Calculated properties

Crystal, Space group, Theory, Result
trisodium borate, P2_1/c, r2SCAN, band gap pressure coefficient 91.0 meV/GPa; calculated band-gap deformation potential dE_g/d ln V -5.15 eV; calculated slope of the minimum direct gap vs. ln(V/V0) -5.12 eV; inverse volume compressibility 56.6 GPa
Nb4InC2P, P-6m2, r2SCAN, "resistivity × MFP, worst axis 25.5 ×10⁻¹⁶ Ω m²"